{"formula": "Si(001) 2×1 surface without co-adsorbates", "case": "reaction SiHCl2* → SiHCl* + Cl* (decomposition of an adsorbed fragment; the group's Cl moves to a surface Si atom that is three or more bonds from its site, and its Si atom bonds to a surface Si atom that is two bonds from its site) at the two atoms of one dimer (Si-SiHCl2 and Si-H), slab model with a 2.36 nm² lateral cell", "xc": "transition-state theory on RPBE//r²SCAN+rVV10", "remark": "r2SCAN+rVV10 missed its lab check on barriers; a state with two lone dangling bonds may have a lower, spin-polarized form", "base-10 logarithm of the rate constant (s⁻¹) at 400 °C, with the start of the path as the reference state": 6.9, "base-10 logarithm of the rate constant (s⁻¹) at 600 °C, with the start of the path as the reference state": 8.1, "base-10 logarithm of the rate constant (s⁻¹) at 800 °C, with the start of the path as the reference state": 8.9, "base-10 logarithm of the rate constant (s⁻¹) at 1000 °C, with the start of the path as the reference state": 9.5}